Calculated properties

| compound | space group | method | remark | result |
|---|---|---|---|---|
| Ba2SrS3 | #164 | r²SCAN+rVV10 | - | phonon cut-off frequency ν_max 270 1/cm; highest longitudinal-optic mode frequency at the Brillouin zone centre 270 1/cm; average phonon frequency 142 1/cm; Debye temperature from the mean lattice vibrational frequency 273 K; maximum phonon gap 10 1/cm; energy of zero-point lattice vibrations 26.5 meV atom⁻¹ |
| calcite-type gallium borate | - | r2SCAN | - | phonon cut-off frequency ν_max 1422 1/cm; highest longitudinal-optic mode frequency at the Brillouin zone centre 1422 1/cm; average phonon frequency 562 1/cm; Debye temperature from the mean lattice vibrational frequency 1078 K; maximum phonon gap 291 1/cm; energy of zero-point lattice vibrations 104.5 meV atom⁻¹ |
| MgGa2Te4 | #82 | r²SCAN+rVV10 | - | phonon cut-off frequency ν_max 272 1/cm; highest longitudinal-optic mode frequency at the Brillouin zone centre 272 1/cm; average phonon frequency 137 1/cm; Debye temperature from the mean lattice vibrational frequency 264 K; maximum phonon gap 32 1/cm; energy of zero-point lattice vibrations 25.6 meV atom⁻¹ |
| BaMnSe2 | #14 | r²SCAN+rVV10 | - | phonon cut-off frequency ν_max 270 1/cm; highest longitudinal-optic mode frequency at the Brillouin zone centre 270 1/cm; average phonon frequency 124 1/cm; Debye temperature from the mean lattice vibrational frequency 238 K; maximum phonon gap 11 1/cm; energy of zero-point lattice vibrations 23.1 meV atom⁻¹ |
| Ba2SeF2 | #139 | r²SCAN+rVV10 | - | phonon cut-off frequency ν_max 362 1/cm; highest longitudinal-optic mode frequency at the Brillouin zone centre 362 1/cm; average phonon frequency 156 1/cm; Debye temperature from the mean lattice vibrational frequency 299 K; maximum phonon gap 29 1/cm; energy of zero-point lattice vibrations 29.0 meV atom⁻¹ |
| manganese dioxide | #84 | r²SCAN+U | - | phonon cut-off frequency ν_max 800 1/cm; average phonon frequency 448 1/cm; Debye temperature from the mean lattice vibrational frequency 859 K; maximum phonon gap 23 1/cm; energy of zero-point lattice vibrations 83.3 meV atom⁻¹; c_V(298 K) 0.584 J/g·K |
| Mg3Ni20P6 | #225 | r2SCAN | may be too low, without LO-TO splitting | phonon cut-off frequency ν_max 460 1/cm |
| Sr2GeAsN | P21/m | r2SCAN | - | phonon cut-off frequency ν_max 711 1/cm; highest longitudinal-optic mode frequency at the Brillouin zone centre 711 1/cm; average phonon frequency 188 1/cm; Debye temperature from the mean lattice vibrational frequency 360 K; maximum phonon gap 290 1/cm; energy of zero-point lattice vibrations 34.9 meV atom⁻¹ |
| hexagonal perovskite Ba5Ta4O15 | - | r2SCAN | - | phonon cut-off frequency ν_max 867 1/cm; highest longitudinal-optic mode frequency at the Brillouin zone centre 867 1/cm; average phonon frequency 310 1/cm; Debye temperature from the mean lattice vibrational frequency 594 K; maximum phonon gap 33 1/cm; energy of zero-point lattice vibrations 57.6 meV atom⁻¹ |
| SnIrSe | #14 | r2SCAN | - | phonon cut-off frequency ν_max 267 1/cm; average phonon frequency 162 1/cm; Debye temperature from the mean lattice vibrational frequency 310 K; maximum phonon gap 18 1/cm; energy of zero-point lattice vibrations 30.1 meV atom⁻¹; c_V(298 K) 0.182 J/g·K |
| LiBa2AlS4 | #11 | r²SCAN+rVV10 | - | phonon cut-off frequency ν_max 506 1/cm; highest longitudinal-optic mode frequency at the Brillouin zone centre 506 1/cm; average phonon frequency 211 1/cm; Debye temperature from the mean lattice vibrational frequency 405 K; maximum phonon gap 11 1/cm; energy of zero-point lattice vibrations 39.2 meV atom⁻¹ |
| BaPtGeO6 | #149 | r2SCAN | may be too low, without LO-TO splitting | phonon cut-off frequency ν_max 686 1/cm |
| K5NaCe2(SO4)6 | C2/m | r²SCAN+U | - | phonon cut-off frequency ν_max 1245 1/cm; highest longitudinal-optic mode frequency at the Brillouin zone centre 1239 1/cm; average phonon frequency 451 1/cm; Debye temperature from the mean lattice vibrational frequency 865 K; maximum phonon gap 323 1/cm; energy of zero-point lattice vibrations 83.8 meV atom⁻¹ |
| YCuO3 | #185 | r2SCAN | has imaginary modes; may be too low, without LO-TO splitting | phonon cut-off frequency ν_max 750 1/cm |
| Ba2ZnTeO6 | #225 | r2SCAN | - | phonon cut-off frequency ν_max 707 1/cm; average phonon frequency 298 1/cm; Debye temperature from the mean lattice vibrational frequency 571 K; maximum phonon gap 46 1/cm; energy of zero-point lattice vibrations 55.4 meV atom⁻¹; c_V(298 K) 0.362 J/g·K |
| Ag3FeV2O8 | #15 | r²SCAN+U | - | phonon cut-off frequency ν_max 905 1/cm; highest longitudinal-optic mode frequency at the Brillouin zone centre 900 1/cm; average phonon frequency 323 1/cm; Debye temperature from the mean lattice vibrational frequency 619 K; maximum phonon gap 242 1/cm; energy of zero-point lattice vibrations 60.0 meV atom⁻¹ |
| PbMgF6 | #148 | r2SCAN | - | phonon cut-off frequency ν_max 607 1/cm; highest longitudinal-optic mode frequency at the Brillouin zone centre 607 1/cm; average phonon frequency 275 1/cm; Debye temperature from the mean lattice vibrational frequency 528 K; maximum phonon gap 71 1/cm; energy of zero-point lattice vibrations 51.2 meV atom⁻¹ |
| SrSnOTe | #62 | r²SCAN+rVV10 | - | phonon cut-off frequency ν_max 574 1/cm; average phonon frequency 171 1/cm; Debye temperature from the mean lattice vibrational frequency 327 K; maximum phonon gap 162 1/cm; energy of zero-point lattice vibrations 31.7 meV atom⁻¹; c_V(298 K) 0.263 J/g·K |
| K2PdC2 | P-3m1 | r2SCAN | - | phonon cut-off frequency ν_max 1869 1/cm; average phonon frequency 312 1/cm; Debye temperature from the mean lattice vibrational frequency 598 K; maximum phonon gap 1268 1/cm; energy of zero-point lattice vibrations 58.0 meV atom⁻¹; c_V(298 K) 0.501 J/g·K |
| iron uranate | #29 | r²SCAN+U | - | phonon cut-off frequency ν_max 739 1/cm; highest longitudinal-optic mode frequency at the Brillouin zone centre 739 1/cm; average phonon frequency 306 1/cm; Debye temperature from the mean lattice vibrational frequency 588 K; maximum phonon gap 11 1/cm; energy of zero-point lattice vibrations 57.0 meV atom⁻¹ |
| ZrOSCl6 | #14 | r²SCAN+rVV10 | has imaginary modes | phonon cut-off frequency ν_max 1157 1/cm; highest longitudinal-optic mode frequency at the Brillouin zone centre 1157 1/cm |
| aspartic acid | #4 | r²SCAN+rVV10 | - | phonon cut-off frequency ν_max 3185 1/cm; highest longitudinal-optic mode frequency at the Brillouin zone centre 3185 1/cm; average phonon frequency 1154 1/cm; Debye temperature from the mean lattice vibrational frequency 2214 K; maximum phonon gap 718 1/cm; energy of zero-point lattice vibrations 214.6 meV atom⁻¹ |
| Tl4PbI6 | #55 | r²SCAN+rVV10 | - | phonon cut-off frequency ν_max 112 1/cm; average phonon frequency 54 1/cm; Debye temperature from the mean lattice vibrational frequency 103 K; maximum phonon gap 0 1/cm; energy of zero-point lattice vibrations 10.0 meV atom⁻¹; c_V(298 K) 0.153 J/g·K |
| KNaGdTaO5 | P4/nmm | r2SCAN | - | phonon cut-off frequency ν_max 843 1/cm; highest longitudinal-optic mode frequency at the Brillouin zone centre 842 1/cm; average phonon frequency 307 1/cm; Debye temperature from the mean lattice vibrational frequency 590 K; maximum phonon gap 44 1/cm; energy of zero-point lattice vibrations 57.2 meV atom⁻¹ |
| Ca3Mg2Cu2P4 | #164 | r2SCAN | - | phonon cut-off frequency ν_max 396 1/cm; highest longitudinal-optic mode frequency at the Brillouin zone centre 389 1/cm; average phonon frequency 213 1/cm; Debye temperature from the mean lattice vibrational frequency 408 K; maximum phonon gap 0 1/cm; energy of zero-point lattice vibrations 39.5 meV atom⁻¹ |
| MgGa2TeSe3 | #1 | r²SCAN+rVV10 | - | phonon cut-off frequency ν_max 307 1/cm; highest longitudinal-optic mode frequency at the Brillouin zone centre 307 1/cm; average phonon frequency 162 1/cm; Debye temperature from the mean lattice vibrational frequency 310 K; maximum phonon gap 23 1/cm; energy of zero-point lattice vibrations 30.1 meV atom⁻¹ |
| BiZrTaO6 | #163 | r2SCAN | - | phonon cut-off frequency ν_max 740 1/cm; average phonon frequency 328 1/cm; Debye temperature from the mean lattice vibrational frequency 630 K; maximum phonon gap 41 1/cm; energy of zero-point lattice vibrations 61.0 meV atom⁻¹; c_V(298 K) 0.306 J/g·K |
| SiP2O7 | P21/c | r2SCAN | - | phonon cut-off frequency ν_max 1309 1/cm; highest longitudinal-optic mode frequency at the Brillouin zone centre 1309 1/cm; average phonon frequency 588 1/cm; Debye temperature from the mean lattice vibrational frequency 1127 K; maximum phonon gap 193 1/cm; energy of zero-point lattice vibrations 109.3 meV atom⁻¹ |
| Ba4InNb3O12 | #229 | r2SCAN | has imaginary modes; may be too low, without LO-TO splitting | phonon cut-off frequency ν_max 766 1/cm |
| AgB2PO6 | #15 | r²SCAN+rVV10 | - | phonon cut-off frequency ν_max 1456 1/cm; highest longitudinal-optic mode frequency at the Brillouin zone centre 1456 1/cm |
| CuPtTeO6 | #15 | r2SCAN | - | phonon cut-off frequency ν_max 681 1/cm; average phonon frequency 391 1/cm; Debye temperature from the mean lattice vibrational frequency 751 K; maximum phonon gap 111 1/cm; energy of zero-point lattice vibrations 72.8 meV atom⁻¹; c_V(298 K) 0.339 J/g·K |
| La3InS6 | #18 | r2SCAN | - | phonon cut-off frequency ν_max 370 1/cm; highest longitudinal-optic mode frequency at the Brillouin zone centre 370 1/cm; average phonon frequency 175 1/cm; Debye temperature from the mean lattice vibrational frequency 335 K; maximum phonon gap 12 1/cm; energy of zero-point lattice vibrations 32.5 meV atom⁻¹ |